Relaxed structures from a DFT study of Ni at the Σ7 (321)[-111] symmetric tilt grain boundary in fcc Cu

They can include metastable forms and reference structures, such as a clean host or a free molecule. Learned potentials proposed many of the starting structures, and made any amorphous part.

A periodic cell (Cu199Ni), relaxed in r2SCAN with the first 32 atoms held:
200
Lattice="8.2576 -3.8621 0 8.2576 7.7243 0 0 0 24.3917" pbc="T T T"
Cu 5.228 -0.902 0.662
Cu 3.164 2.96 0.662
Cu 9.357 2.96 0.662
Cu 7.293 6.822 0.662
Cu 3.298 0.558 1.048
Cu 9.491 0.558 1.048
Cu 7.427 4.42 1.048
Cu 13.62 4.42 1.048
Cu 9.492 -2.159 1.667
Cu 7.427 1.703 1.667
Cu 13.621 1.704 1.667
Cu 11.556 5.566 1.667
Cu 7.43 -0.774 1.836
Cu 5.365 3.088 1.836
Cu 11.559 3.088 1.836
Cu 9.494 6.95 1.836
Cu 4.968 -0.919 22.712
Cu 11.162 -0.919 22.712
Cu 9.097 2.943 22.712
Cu 15.29 2.943 22.712
Cu 6.919 -2.384 23.582
Cu 4.854 1.478 23.582
Cu 11.048 1.478 23.582
Cu 8.983 5.34 23.582
Cu 0.879 0.191 23.867
Cu 7.073 0.191 23.867
Cu 5.008 4.053 23.867
Cu 11.202 4.053 23.867
Cu 2.865 -1.233 23.986
Cu 9.059 -1.233 23.986
Cu 6.994 2.629 23.986
Cu 13.188 2.629 23.986
Cu 7.43 -3.18 2.501
Cu 5.365 0.682 2.501
Cu 11.559 0.682 2.501
Cu 9.495 4.545 2.5
Cu 5.384 -1.781 3.008
Cu 3.32 2.081 3.008
Cu 9.513 2.081 3.008
Cu 7.449 5.944 3.008
Cu 3.284 -0.414 3.417
Cu 9.478 -0.414 3.417
Cu 7.414 3.448 3.417
Cu 13.607 3.448 3.417
Cu 7.427 0.918 3.95
Cu 5.363 4.781 3.95
Cu 1.234 0.919 3.95
Cu 11.556 4.78 3.95
Cu 7.436 -1.531 4.381
Cu 5.371 2.331 4.381
Cu 11.564 2.331 4.382
Cu 9.5 6.193 4.381
Cu 5.354 -0.143 4.891
Cu 11.547 -0.143 4.891
Cu 9.483 3.719 4.89
Cu 15.676 3.719 4.891
Cu 3.296 1.23 5.371
Cu 9.489 1.23 5.371
Cu 7.425 5.092 5.371
Cu 13.618 5.092 5.371
Cu 3.291 -1.255 5.817
Cu 9.484 -1.255 5.817
Cu 7.42 2.607 5.817
Cu 13.613 2.607 5.817
Cu 1.229 0.112 6.318
Cu 7.422 0.111 6.318
Cu 5.358 3.973 6.319
Cu 11.552 3.974 6.319
Cu 7.415 -2.357 6.805
Cu 5.35 1.506 6.804
Cu 11.543 1.505 6.804
Cu 9.479 5.367 6.804
Cu 5.354 -0.961 7.266
Cu 3.289 2.9 7.268
Cu 9.483 2.901 7.267
Cu 7.419 6.764 7.268
Cu 3.291 0.394 7.759
Cu 9.484 0.394 7.758
Cu 7.42 4.256 7.758
Cu 13.613 4.256 7.759
Cu 9.475 -2.095 8.192
Cu 7.411 1.769 8.191
Cu 13.604 1.769 8.19
Cu 11.539 5.631 8.191
Cu 7.42 -0.721 8.718
Cu 5.355 3.14 8.718
Cu 11.549 3.139 8.718
Cu 9.485 7.003 8.718
Cu 7.392 -3.155 9.256
Cu 5.327 0.707 9.252
Cu 11.521 0.706 9.253
Cu 9.455 4.567 9.253
Cu 5.361 -1.761 9.599
Cu 3.297 2.1 9.603
Cu 9.491 2.1 9.602
Cu 7.427 5.963 9.601
Cu 3.279 -0.494 10.141
Cu 9.474 -0.496 10.135
Cu 7.408 3.367 10.138
Cu 13.602 3.366 10.139
Cu 1.21 0.923 10.526
Cu 7.402 0.924 10.522
Cu 5.34 4.787 10.52
Cu 11.533 4.785 10.519
Cu 7.523 -1.468 11.402
Cu 5.455 2.39 11.4
Cu 11.648 2.39 11.405
Cu 9.585 6.25 11.396
Cu 5.301 -0.182 11.677
Cu 11.499 -0.181 11.677
Cu 9.432 3.678 11.678
Cu 15.629 3.682 11.681
Cu 3.314 1.244 11.795
Cu 9.504 1.235 11.792
Cu 7.442 5.104 11.79
Cu 13.639 5.104 11.787
Cu 9.223 -2.951 12.874
Cu 7.157 0.898 12.865
Cu 5.098 4.767 12.863
Cu 11.291 4.763 12.861
Cu 2.901 -0.559 13.239
Cu 7.034 3.304 13.24
Cu 13.234 3.31 13.242
Cu 9.094 -0.555 13.261
Cu 4.969 -1.7 13.865
Cu 2.888 2.16 13.872
Cu 9.094 2.161 13.869
Cu 7.035 6.027 13.868
Cu 4.957 0.773 14.039
Cu 11.155 0.777 14.035
Cu 9.091 4.643 14.037
Cu 7.038 -3.082 14.051
Cu 7.037 -0.688 14.702
Cu 4.957 3.18 14.694
Cu 11.157 3.182 14.696
Cu 9.09 7.059 14.704
Ni 9.072 -2.078 15.205
Cu 7.003 1.781 15.205
Cu 13.199 1.784 15.204
Cu 11.135 5.648 15.203
Cu 2.898 0.422 15.613
Cu 9.102 0.406 15.613
Cu 7.037 4.276 15.61
Cu 13.233 4.28 15.613
Cu 4.959 -0.911 16.143
Cu 11.141 -0.922 16.143
Cu 9.088 2.945 16.147
Cu 15.28 2.945 16.148
Cu 7.025 -2.328 16.568
Cu 4.946 1.536 16.576
Cu 11.141 1.533 16.573
Cu 9.078 5.399 16.573
Cu 7.027 0.146 17.086
Cu 0.836 0.155 17.078
Cu 4.961 4.006 17.083
Cu 11.159 4.009 17.084
Cu 2.893 -1.224 17.564
Cu 9.084 -1.228 17.555
Cu 7.021 2.635 17.565
Cu 13.215 2.636 17.565
Cu 2.896 1.259 18.012
Cu 9.089 1.257 18.009
Cu 7.025 5.119 18.009
Cu 13.223 5.122 18.006
Cu 4.956 -0.106 18.511
Cu 11.149 -0.108 18.51
Cu 9.086 3.756 18.51
Cu 15.28 3.755 18.51
Cu 7.029 -1.501 18.995
Cu 4.963 2.361 18.997
Cu 11.157 2.361 18.995
Cu 9.093 6.225 18.994
Cu 9.089 -2.896 19.458
Cu 7.024 0.965 19.46
Cu 13.217 0.965 19.459
Cu 11.154 4.828 19.458
Cu 9.087 -0.391 19.947
Cu 13.215 3.473 19.949
Cu 2.894 -0.389 19.95
Cu 7.022 3.473 19.95
Cu 4.967 -1.764 20.381
Cu 2.902 2.098 20.383
Cu 9.096 2.098 20.381
Cu 7.031 5.96 20.381
Cu 7.021 -3.135 20.908
Cu 4.956 0.727 20.911
Cu 11.149 0.727 20.909
Cu 9.085 4.589 20.908
Cu 7.047 -0.701 21.445
Cu 4.983 3.162 21.446
Cu 11.176 3.162 21.445
Cu 9.111 7.024 21.445
Cu 9.077 -2.094 21.793
Cu 7.013 1.769 21.794
Cu 13.206 1.769 21.793
Cu 11.141 5.63 21.793
Cu 2.9 0.5 22.328
Cu 9.093 0.499 22.326
Cu 7.029 4.362 22.328
Cu 13.222 4.362 22.327

A periodic cell (Cu199Ni), relaxed in r2SCAN with the first 32 atoms held:
200
Lattice="8.2576 -3.8621 0 8.2576 7.7243 0 0 0 24.3917" pbc="T T T"
Cu 5.228 -0.902 0.662
Cu 3.164 2.96 0.662
Cu 9.357 2.96 0.662
Cu 7.293 6.822 0.662
Cu 3.298 0.558 1.048
Cu 9.491 0.558 1.048
Cu 7.427 4.42 1.048
Cu 13.62 4.42 1.048
Cu 9.492 -2.159 1.667
Cu 7.427 1.703 1.667
Cu 13.621 1.704 1.667
Cu 11.556 5.566 1.667
Cu 7.43 -0.774 1.836
Cu 5.365 3.088 1.836
Cu 11.559 3.088 1.836
Cu 9.494 6.95 1.836
Cu 4.968 -0.919 22.712
Cu 11.162 -0.919 22.712
Cu 9.097 2.943 22.712
Cu 15.29 2.943 22.712
Cu 6.919 -2.384 23.582
Cu 4.854 1.478 23.582
Cu 11.048 1.478 23.582
Cu 8.983 5.34 23.582
Cu 0.879 0.191 23.867
Cu 7.073 0.191 23.867
Cu 5.008 4.053 23.867
Cu 11.202 4.053 23.867
Cu 2.865 -1.233 23.986
Cu 9.059 -1.233 23.986
Cu 6.994 2.629 23.986
Cu 13.188 2.629 23.986
Cu 7.43 -3.18 2.5
Cu 5.366 0.682 2.5
Cu 11.559 0.682 2.5
Cu 9.495 4.545 2.501
Cu 5.385 -1.781 3.008
Cu 3.32 2.081 3.008
Cu 9.514 2.081 3.008
Cu 7.449 5.943 3.008
Cu 3.285 -0.414 3.416
Cu 9.479 -0.414 3.417
Cu 7.415 3.448 3.417
Cu 13.608 3.448 3.417
Cu 1.235 0.918 3.95
Cu 7.428 0.918 3.95
Cu 11.557 4.78 3.95
Cu 5.364 4.78 3.95
Cu 7.437 -1.532 4.381
Cu 5.373 2.33 4.381
Cu 11.566 2.33 4.381
Cu 9.501 6.192 4.382
Cu 5.355 -0.144 4.891
Cu 11.549 -0.144 4.891
Cu 9.485 3.718 4.892
Cu 15.677 3.718 4.891
Cu 3.297 1.229 5.371
Cu 9.491 1.229 5.371
Cu 7.427 5.091 5.371
Cu 13.62 5.091 5.371
Cu 3.293 -1.256 5.816
Cu 9.486 -1.256 5.816
Cu 7.422 2.606 5.817
Cu 13.615 2.606 5.817
Cu 1.231 0.11 6.319
Cu 7.425 0.11 6.318
Cu 5.361 3.973 6.319
Cu 11.554 3.973 6.319
Cu 7.417 -2.358 6.804
Cu 5.352 1.505 6.804
Cu 11.546 1.505 6.805
Cu 9.481 5.367 6.805
Cu 5.356 -0.963 7.266
Cu 3.292 2.9 7.267
Cu 9.486 2.9 7.268
Cu 7.421 6.762 7.268
Cu 3.293 0.393 7.757
Cu 9.487 0.393 7.758
Cu 7.423 4.255 7.759
Cu 13.616 4.255 7.758
Cu 9.478 -2.094 8.19
Cu 7.414 1.768 8.19
Cu 13.607 1.768 8.191
Cu 11.542 5.63 8.19
Cu 7.423 -0.723 8.717
Cu 5.358 3.139 8.719
Cu 11.552 3.14 8.718
Cu 9.487 7.002 8.719
Cu 7.395 -3.157 9.254
Cu 5.33 0.705 9.251
Cu 11.524 0.705 9.253
Cu 9.46 4.567 9.255
Cu 5.366 -1.763 9.6
Cu 3.301 2.099 9.6
Cu 9.494 2.099 9.602
Cu 7.43 5.961 9.604
Cu 3.283 -0.496 10.136
Cu 9.477 -0.496 10.136
Cu 7.412 3.366 10.137
Cu 13.606 3.366 10.138
Cu 1.214 0.924 10.522
Cu 7.405 0.924 10.52
Cu 5.342 4.786 10.522
Cu 11.538 4.786 10.521
Cu 7.529 -1.47 11.403
Cu 5.46 2.389 11.401
Cu 11.651 2.388 11.396
Cu 9.588 6.248 11.394
Cu 5.305 -0.185 11.673
Cu 11.498 -0.183 11.68
Cu 9.434 3.675 11.682
Cu 15.631 3.678 11.68
Cu 3.318 1.241 11.79
Cu 9.507 1.237 11.791
Cu 7.445 5.099 11.793
Cu 13.644 5.103 11.792
Cu 9.224 -2.95 12.865
Cu 7.156 0.896 12.862
Cu 5.093 4.759 12.867
Cu 11.289 4.765 12.863
Cu 2.901 -0.556 13.239
Cu 7.037 3.3 13.244
Cu 13.225 3.302 13.239
Cu 9.097 -0.542 13.265
Cu 4.968 -1.696 13.866
Cu 9.095 2.143 13.875
Cu 2.902 2.162 13.866
Cu 7.029 6.023 13.868
Cu 7.025 -3.085 14.038
Cu 4.96 0.776 14.036
Cu 9.089 4.631 14.039
Cu 11.147 0.768 14.057
Cu 7.033 -0.677 14.707
Cu 4.964 3.178 14.7
Cu 11.153 3.18 14.695
Cu 9.089 7.047 14.697
Cu 9.069 -2.067 15.209
Cu 7.013 1.777 15.208
Cu 13.195 1.783 15.206
Cu 11.133 5.646 15.204
Cu 2.909 0.417 15.61
Ni 9.093 0.416 15.619
Cu 7.037 4.276 15.613
Cu 13.23 4.278 15.61
Cu 4.961 -0.914 16.146
Cu 11.141 -0.909 16.142
Cu 9.086 2.934 16.146
Cu 15.281 2.947 16.147
Cu 7.013 -2.329 16.577
Cu 4.948 1.536 16.575
Cu 11.132 1.529 16.572
Cu 9.077 5.392 16.574
Cu 0.836 0.146 17.084
Cu 7.039 0.147 17.082
Cu 4.962 4.007 17.086
Cu 11.156 4.005 17.083
Cu 2.893 -1.226 17.564
Cu 9.086 -1.221 17.559
Cu 7.021 2.636 17.566
Cu 13.211 2.634 17.564
Cu 2.897 1.259 18.008
Cu 9.09 1.254 18.001
Cu 7.025 5.12 18.01
Cu 13.218 5.12 18.008
Cu 4.96 -0.107 18.51
Cu 11.15 -0.108 18.511
Cu 9.085 3.753 18.51
Cu 15.279 3.754 18.511
Cu 7.029 -1.502 18.996
Cu 4.964 2.361 18.997
Cu 11.156 2.359 18.996
Cu 9.093 6.223 18.996
Cu 9.089 -2.895 19.457
Cu 7.025 0.965 19.459
Cu 13.216 0.965 19.46
Cu 11.153 4.827 19.458
Cu 2.894 -0.389 19.949
Cu 9.087 -0.389 19.948
Cu 7.022 3.472 19.95
Cu 13.214 3.472 19.95
Cu 4.966 -1.764 20.381
Cu 2.902 2.098 20.381
Cu 9.095 2.097 20.379
Cu 7.03 5.96 20.382
Cu 7.02 -3.135 20.909
Cu 4.956 0.727 20.91
Cu 11.149 0.726 20.909
Cu 9.085 4.589 20.909
Cu 7.047 -0.7 21.444
Cu 4.983 3.161 21.446
Cu 11.175 3.161 21.445
Cu 9.111 7.024 21.445
Cu 9.077 -2.093 21.793
Cu 7.013 1.768 21.794
Cu 13.205 1.768 21.794
Cu 11.141 5.631 21.793
Cu 2.899 0.5 22.327
Cu 9.093 0.5 22.327
Cu 7.029 4.362 22.327
Cu 13.222 4.362 22.327

A periodic cell (Cu199Ni), relaxed in r2SCAN with the first 32 atoms held:
200
Lattice="8.2576 -3.8621 0 8.2576 7.7243 0 0 0 24.3917" pbc="T T T"
Cu 5.228 -0.902 0.662
Cu 3.164 2.96 0.662
Cu 9.357 2.96 0.662
Cu 7.293 6.822 0.662
Cu 3.298 0.558 1.048
Cu 9.491 0.558 1.048
Cu 7.427 4.42 1.048
Cu 13.62 4.42 1.048
Cu 9.492 -2.159 1.667
Cu 7.427 1.703 1.667
Cu 13.621 1.704 1.667
Cu 11.556 5.566 1.667
Cu 7.43 -0.774 1.836
Cu 5.365 3.088 1.836
Cu 11.559 3.088 1.836
Cu 9.494 6.95 1.836
Cu 4.968 -0.919 22.712
Cu 11.162 -0.919 22.712
Cu 9.097 2.943 22.712
Cu 15.29 2.943 22.712
Cu 6.919 -2.384 23.582
Cu 4.854 1.478 23.582
Cu 11.048 1.478 23.582
Cu 8.983 5.34 23.582
Cu 0.879 0.191 23.867
Cu 7.073 0.191 23.867
Cu 5.008 4.053 23.867
Cu 11.202 4.053 23.867
Cu 2.865 -1.233 23.986
Cu 9.059 -1.233 23.986
Cu 6.994 2.629 23.986
Cu 13.188 2.629 23.986
Cu 7.43 -3.179 2.5
Cu 5.366 0.682 2.501
Cu 11.559 0.682 2.5
Cu 9.495 4.544 2.501
Cu 5.384 -1.781 3.008
Cu 3.32 2.081 3.009
Cu 9.513 2.081 3.008
Cu 7.449 5.944 3.008
Cu 3.285 -0.414 3.417
Cu 9.479 -0.414 3.416
Cu 7.414 3.448 3.416
Cu 13.607 3.449 3.416
Cu 5.363 4.78 3.949
Cu 1.234 0.919 3.951
Cu 7.427 0.918 3.95
Cu 11.556 4.78 3.95
Cu 7.436 -1.531 4.381
Cu 5.372 2.331 4.381
Cu 11.565 2.33 4.38
Cu 9.501 6.193 4.381
Cu 5.354 -0.143 4.892
Cu 11.548 -0.143 4.891
Cu 9.483 3.718 4.893
Cu 15.676 3.72 4.891
Cu 3.298 1.23 5.372
Cu 9.49 1.23 5.371
Cu 7.425 5.092 5.369
Cu 13.618 5.092 5.371
Cu 3.291 -1.256 5.817
Cu 9.485 -1.253 5.818
Cu 7.421 2.607 5.817
Cu 13.613 2.607 5.815
Cu 1.23 0.111 6.319
Cu 7.424 0.111 6.319
Cu 5.359 3.974 6.317
Cu 11.551 3.972 6.32
Cu 7.415 -2.358 6.804
Cu 5.356 1.506 6.807
Cu 11.544 1.506 6.802
Cu 9.479 5.367 6.803
Cu 5.356 -0.961 7.266
Cu 3.292 2.903 7.266
Cu 9.484 2.899 7.272
Cu 7.419 6.762 7.265
Cu 3.293 0.395 7.757
Cu 9.487 0.403 7.761
Cu 7.42 4.257 7.753
Cu 13.61 4.254 7.759
Cu 9.478 -2.091 8.187
Cu 7.427 1.771 8.194
Cu 13.603 1.77 8.188
Cu 11.541 5.63 8.188
Cu 7.422 -0.722 8.716
Cu 5.36 3.141 8.715
Cu 11.536 3.133 8.725
Cu 9.488 6.998 8.72
Cu 7.397 -3.158 9.249
Cu 5.334 0.707 9.25
Cu 9.463 4.551 9.246
Cu 11.517 0.711 9.251
Cu 5.366 -1.763 9.597
Cu 3.302 2.103 9.599
Ni 9.488 2.092 9.599
Cu 7.432 5.958 9.597
Cu 3.285 -0.494 10.134
Cu 9.478 -0.48 10.122
Cu 7.424 3.364 10.127
Cu 13.606 3.366 10.134
Cu 1.218 0.932 10.516
Cu 7.417 0.933 10.513
Cu 5.346 4.784 10.515
Cu 11.541 4.79 10.516
Cu 7.529 -1.468 11.385
Cu 5.461 2.392 11.389
Cu 11.637 2.383 11.353
Cu 9.588 6.25 11.389
Cu 5.311 -0.182 11.668
Cu 11.495 -0.186 11.674
Cu 9.437 3.67 11.653
Cu 15.631 3.676 11.669
Cu 3.323 1.241 11.789
Cu 9.509 1.243 11.78
Cu 7.449 5.097 11.786
Cu 13.647 5.104 11.788
Cu 9.219 -2.954 12.858
Cu 7.157 0.904 12.856
Cu 5.091 4.761 12.855
Cu 11.282 4.764 12.855
Cu 2.895 -0.557 13.236
Cu 9.096 -0.549 13.241
Cu 7.027 3.306 13.241
Cu 13.212 3.298 13.223
Cu 4.956 -1.699 13.861
Cu 2.895 2.164 13.863
Cu 9.091 2.161 13.86
Cu 7.022 6.025 13.859
Cu 7.016 -3.087 14.029
Cu 4.956 0.777 14.03
Cu 11.151 0.777 14.035
Cu 9.084 4.64 14.022
Cu 7.02 -0.681 14.691
Cu 4.957 3.182 14.695
Cu 11.15 3.184 14.695
Cu 9.084 7.046 14.692
Cu 9.064 -2.078 15.202
Cu 7.001 1.784 15.2
Cu 13.193 1.785 15.198
Cu 11.127 5.646 15.2
Cu 2.906 0.416 15.608
Cu 9.099 0.417 15.609
Cu 7.035 4.28 15.607
Cu 13.228 4.278 15.605
Cu 4.956 -0.915 16.142
Cu 11.149 -0.915 16.145
Cu 9.085 2.949 16.141
Cu 15.278 2.947 16.141
Cu 7.01 -2.328 16.573
Cu 4.947 1.535 16.573
Cu 11.14 1.536 16.574
Cu 9.075 5.398 16.573
Cu 0.834 0.146 17.084
Cu 7.028 0.146 17.082
Cu 4.963 4.01 17.083
Cu 11.156 4.01 17.084
Cu 2.891 -1.225 17.563
Cu 9.084 -1.225 17.563
Cu 7.021 2.637 17.562
Cu 13.214 2.637 17.562
Cu 2.895 1.258 18.009
Cu 9.089 1.26 18.008
Cu 7.025 5.121 18.008
Cu 13.218 5.121 18.007
Cu 4.956 -0.107 18.51
Cu 11.15 -0.106 18.511
Cu 9.085 3.756 18.51
Cu 15.278 3.755 18.509
Cu 7.028 -1.501 18.995
Cu 4.963 2.361 18.995
Cu 11.157 2.362 18.996
Cu 9.093 6.223 18.996
Cu 9.088 -2.896 19.459
Cu 7.024 0.966 19.458
Cu 13.217 0.966 19.459
Cu 11.153 4.829 19.459
Cu 9.086 -0.388 19.949
Cu 7.022 3.473 19.949
Cu 13.215 3.474 19.949
Cu 2.893 -0.389 19.95
Cu 4.966 -1.764 20.381
Cu 2.901 2.098 20.382
Cu 9.095 2.098 20.381
Cu 7.03 5.961 20.381
Cu 7.02 -3.135 20.908
Cu 4.956 0.727 20.909
Cu 11.149 0.727 20.91
Cu 9.084 4.589 20.909
Cu 7.047 -0.7 21.444
Cu 4.982 3.162 21.444
Cu 11.175 3.162 21.444
Cu 9.111 7.024 21.445
Cu 9.076 -2.093 21.793
Cu 7.012 1.769 21.793
Cu 13.205 1.769 21.793
Cu 11.14 5.631 21.794
Cu 2.9 0.5 22.328
Cu 9.093 0.5 22.327
Cu 7.028 4.362 22.327
Cu 13.222 4.362 22.327

A periodic cell (Cu199Ni), relaxed in r2SCAN with the first 32 atoms held:
200
Lattice="8.2576 -3.8621 0 8.2576 7.7243 0 0 0 24.3917" pbc="T T T"
Cu 5.228 -0.902 0.662
Cu 3.164 2.96 0.662
Cu 9.357 2.96 0.662
Cu 7.293 6.822 0.662
Cu 3.298 0.558 1.048
Cu 9.491 0.558 1.048
Cu 7.427 4.42 1.048
Cu 13.62 4.42 1.048
Cu 9.492 -2.159 1.667
Cu 7.427 1.703 1.667
Cu 13.621 1.704 1.667
Cu 11.556 5.566 1.667
Cu 7.43 -0.774 1.836
Cu 5.365 3.088 1.836
Cu 11.559 3.088 1.836
Cu 9.494 6.95 1.836
Cu 4.968 -0.919 22.712
Cu 11.162 -0.919 22.712
Cu 9.097 2.943 22.712
Cu 15.29 2.943 22.712
Cu 6.919 -2.384 23.582
Cu 4.854 1.478 23.582
Cu 11.048 1.478 23.582
Cu 8.983 5.34 23.582
Cu 0.879 0.191 23.867
Cu 7.073 0.191 23.867
Cu 5.008 4.053 23.867
Cu 11.202 4.053 23.867
Cu 2.865 -1.233 23.986
Cu 9.059 -1.233 23.986
Cu 6.994 2.629 23.986
Cu 13.188 2.629 23.986
Cu 7.431 -3.18 2.501
Cu 5.366 0.682 2.502
Cu 11.56 0.682 2.501
Cu 9.496 4.544 2.502
Cu 5.385 -1.781 3.008
Cu 3.321 2.081 3.008
Cu 9.514 2.081 3.008
Cu 7.45 5.943 3.007
Cu 3.285 -0.414 3.418
Cu 9.479 -0.414 3.417
Cu 7.415 3.448 3.416
Cu 13.607 3.448 3.417
Cu 7.429 0.918 3.95
Cu 5.364 4.78 3.949
Cu 1.236 0.918 3.95
Cu 11.557 4.78 3.951
Cu 7.437 -1.532 4.382
Cu 5.373 2.33 4.382
Cu 11.566 2.329 4.384
Cu 9.501 6.192 4.382
Cu 5.357 -0.144 4.891
Cu 11.549 -0.144 4.892
Cu 9.485 3.717 4.891
Cu 15.678 3.719 4.89
Cu 3.299 1.231 5.374
Cu 9.493 1.229 5.372
Cu 7.426 5.091 5.369
Cu 13.62 5.091 5.372
Cu 3.294 -1.256 5.817
Cu 9.488 -1.257 5.816
Cu 7.423 2.606 5.816
Cu 13.615 2.605 5.816
Cu 1.233 0.11 6.319
Cu 7.428 0.111 6.319
Cu 5.361 3.973 6.316
Cu 11.554 3.97 6.32
Cu 7.418 -2.357 6.803
Cu 5.355 1.506 6.804
Cu 11.548 1.501 6.811
Cu 9.482 5.366 6.804
Cu 5.359 -0.961 7.266
Cu 3.294 2.907 7.272
Cu 9.487 2.899 7.267
Cu 7.42 6.761 7.265
Cu 3.296 0.395 7.758
Cu 9.497 0.395 7.758
Cu 7.423 4.255 7.754
Cu 13.616 4.253 7.757
Cu 9.481 -2.094 8.187
Cu 7.418 1.77 8.188
Cu 13.602 1.764 8.19
Cu 11.545 5.628 8.188
Cu 7.429 -0.721 8.716
Cu 5.354 3.145 8.713
Cu 11.557 3.127 8.72
Cu 9.49 7 8.718
Cu 7.401 -3.158 9.248
Ni 11.534 0.699 9.231
Cu 9.465 4.562 9.249
Cu 5.335 0.708 9.251
Cu 5.37 -1.763 9.598
Cu 3.306 2.111 9.598
Cu 9.512 2.087 9.601
Cu 7.431 5.958 9.596
Cu 3.287 -0.493 10.134
Cu 9.494 -0.482 10.122
Cu 7.418 3.365 10.128
Cu 13.613 3.368 10.135
Cu 1.223 0.932 10.515
Cu 7.415 0.926 10.517
Cu 5.333 4.784 10.508
Cu 11.543 4.786 10.516
Cu 11.644 2.376 11.336
Cu 7.531 -1.471 11.375
Cu 5.466 2.39 11.39
Cu 9.586 6.249 11.385
Cu 11.503 -0.178 11.645
Cu 5.31 -0.183 11.671
Cu 9.434 3.675 11.672
Cu 15.631 3.677 11.669
Cu 3.325 1.246 11.787
Cu 9.514 1.237 11.796
Cu 7.441 5.099 11.784
Cu 13.647 5.105 11.791
Cu 9.218 -2.957 12.856
Cu 7.155 0.907 12.858
Cu 13.344 0.898 12.85
Cu 11.281 4.768 12.855
Cu 2.893 -0.553 13.233
Cu 9.082 -0.558 13.242
Cu 7.024 3.308 13.241
Cu 13.206 3.299 13.222
Cu 4.953 -1.695 13.861
Cu 2.89 2.168 13.859
Cu 9.084 2.165 13.865
Cu 7.015 6.027 13.858
Cu 7.013 -3.084 14.027
Cu 4.952 0.781 14.029
Cu 11.144 0.777 14.025
Cu 9.08 4.641 14.03
Cu 7.015 -0.678 14.695
Cu 4.952 3.185 14.693
Cu 11.146 3.184 14.692
Cu 9.079 7.045 14.691
Cu 9.06 -2.079 15.201
Cu 6.996 1.786 15.204
Cu 13.189 1.785 15.195
Cu 11.125 5.649 15.199
Cu 2.902 0.418 15.606
Cu 9.096 0.417 15.609
Cu 7.032 4.281 15.609
Cu 13.224 4.279 15.603
Cu 4.952 -0.913 16.143
Cu 11.146 -0.914 16.143
Cu 9.082 2.949 16.145
Cu 15.274 2.948 16.141
Cu 7.007 -2.327 16.573
Cu 4.942 1.537 16.573
Cu 11.137 1.536 16.572
Cu 9.073 5.399 16.574
Cu 0.831 0.147 17.082
Cu 7.024 0.147 17.084
Cu 4.96 4.011 17.082
Cu 11.154 4.01 17.081
Cu 2.888 -1.224 17.563
Cu 9.082 -1.225 17.563
Cu 7.017 2.638 17.564
Cu 13.211 2.638 17.56
Cu 2.893 1.26 18.008
Cu 9.087 1.26 18.008
Cu 7.022 5.122 18.008
Cu 13.215 5.122 18.006
Cu 4.953 -0.105 18.51
Cu 11.147 -0.106 18.51
Cu 9.083 3.757 18.511
Cu 15.276 3.756 18.51
Cu 7.026 -1.501 18.996
Cu 4.961 2.362 18.996
Cu 11.155 2.362 18.995
Cu 9.09 6.224 18.997
Cu 9.086 -2.896 19.458
Cu 7.022 0.967 19.459
Cu 13.215 0.967 19.458
Cu 11.151 4.829 19.458
Cu 2.891 -0.388 19.95
Cu 9.084 -0.388 19.949
Cu 7.02 3.474 19.95
Cu 13.213 3.474 19.948
Cu 4.964 -1.763 20.38
Cu 2.9 2.099 20.381
Cu 9.093 2.099 20.381
Cu 7.029 5.961 20.381
Cu 7.019 -3.135 20.91
Cu 4.954 0.728 20.909
Cu 11.148 0.727 20.908
Cu 9.083 4.59 20.91
Cu 7.046 -0.699 21.445
Cu 4.981 3.163 21.444
Cu 11.175 3.163 21.444
Cu 9.11 7.025 21.445
Cu 9.076 -2.093 21.793
Cu 7.011 1.769 21.794
Cu 13.204 1.769 21.793
Cu 11.14 5.631 21.793
Cu 2.899 0.5 22.327
Cu 9.093 0.5 22.328
Cu 7.028 4.362 22.327
Cu 13.221 4.362 22.327
